DFT results

## HfZrO4 in Pc, La on Zr's site next to W on Hf's site, polar orthorhombic phase, Hf and Zr in alternate (001) planes, charge 0, spin 1/2, about C1 symmetry
HSE results
total net spin on hafnium atoms: 0.01 electrons
total net spin on lanthanum atoms: 0.00 electrons
total net spin on oxygen atoms: 0.21 electrons
total net spin on tungsten atoms: 0.76 electrons
total net spin on zirconium atoms: 0.03 electrons

## HfO2 in Pca21, V_O–La_Hf, charge 0, spin 1/2, on the O site with 3 Hf at a mean 2.10 Å, about C1 symmetry
PBEsol on HSE06 geometries results
remark: the electron may be partly the host's own
total net spin on hafnium atoms: 0.47 electrons
total net spin on lanthanum atoms: 0.20 electrons
total net spin on oxygen atoms: 0.33 electrons